{"formula": "orthorhombic GaZnSr₆", "sg": "Cmmm", "xc": "DFT (r2SCAN)", "mean atomic volume [Å³/atom]": 41.8}
{"formula": "monoclinic ScSbRu₂O₆", "sg": "C2/m", "xc": "DFT (LDA)", "density of states N(E) averaged over approximately EF ± 0.2 eV [states/eV per atom]": 0.563}
{"formula": "orthorhombic CoTaSc₂", "sg": "Imm2", "case": "(010) biaxial strain, ε∥ = +2%, ε⊥ = 0", "xc": "DFT (r2SCAN)", "density of states N(E) averaged over approximately EF ± 0.2 eV [states/eV per atom]": 0.725, "average Fermi velocity [10⁵ m/s]": 3.012, "E_strain [meV atom⁻¹]": 11.30, "avg. in-plane stress (+ = tension) [GPa]": 4.754}
{"formula": "tetragonal Pt₆CrHf", "sg": "P4/mmm", "xc": "MACE-MPA-0 (machine-learned potential)", "C44 [GPa]": 110.4, "VRH Poisson's ratio": 0.322, "speed of sound (longitudinal, polycrystalline) [km/s]": 4.426, "transverse elastic wave velocity in the polycrystal [km/s]": 2.270, "Debye temperature ΘD from the average sound velocity [K]": 301.5}
{"formula": "monoclinic PtHfTe₄", "sg": "P2/m", "case": "constrained to the TiPtTe₄ lattice", "xc": "PBEsol+SOC", "computed band gap Eg [eV]": 0.00}
{"formula": "rhombohedral TlHoSe₂", "sg": "R3̄m", "xc": "PET-OMat-S (machine-learned potential)", "mean atomic volume [Å³/atom]": 29.3}
{"formula": "CaTaO2", "sg": "C2/m", "xc": "DFT (r2SCAN)", "unit-cell edge length a [Å]": 5.276, "lattice parameter b [Å]": 3.034, "lattice constant c [Å]": 6.139, "D_calc [g/cc]": 8.917, "⟨dNN⟩ [Å]": 2.281, "β angle of the conventional unit cell [deg]": 106.5}
{"formula": "C14H4Te12", "sg": "P-1", "xc": "HSE06+D3(BJ)", "computed smallest direct gap [eV]": 1.104}